{"formula": "InRh3Nb2", "sg": "P4/mmm", "xc": "r2SCAN meta-GGA", "C_abs/V of a small sphere in water (400–700 nm) [μm²/μm³]": 12, "C_abs/V of a small sphere in water (700–1350 nm) [μm²/μm³]": 4.5}
{"formula": "La2BeSiN", "sg": "P21/m", "xc": "r2SCAN meta-GGA", "C_abs/V of a small sphere in water (400–700 nm) [μm²/μm³]": 17, "C_abs/V of a small sphere in water (700–1350 nm) [μm²/μm³]": 7.4}